cubic diamond (carbon), aluminum at a substitutional site neighboring nitrogen at a substitutional site (AlC–NC), charge +1, spin 1/2, about Cs symmetry, nucleus: N with 3 C at 1.50 to 1.51 Å and 1 Al at 1.76 Å, part of the defect, 2.9 Å from the atom with the most spin
functional: PBEsol on HSE06 geometries
remark: probably depends on the cell's size
a_iso(¹⁴N): -0.54 MHz
¹⁴N anisotropic hyperfine constant b (A∥ = a + 2b): 0.28 MHz
¹⁴N NQCC: -5.18 MHz
integrated spin magnetization in the atom's Voronoi volume: 0.003 electrons